We ran HSE06 on a neutral B monovacancy (site 2 of 4) in GaB4P4Sb in Imm2, #44 (50-atom cell, from the pure elements) (remark: doubtful: it includes the strain energy of another functional's geometry) and found that its defect formation enthalpy ΔHf is 1.28 eV. We ran rev-vdW-DF2 on the (010) face of RuSb (ruthenium antimonide) in Pnma, #62 (9.5 Å film) (remark: doubtful: it includes the strain energy of another functional's geometry) and found that its surface formation energy is 1.74 J/m^2.